DFT results

## H2 adsorbed on bare θ-TaN(0001), ending in Ta, coverage 1.12 per nm², reacted: split into 2 × H (on Ta), 1 H-H bond opened
RPBE results
remark: the surface is metastable, as it has a lower form
shortest bond from adsorbate H to surface Ta: 2.02 Å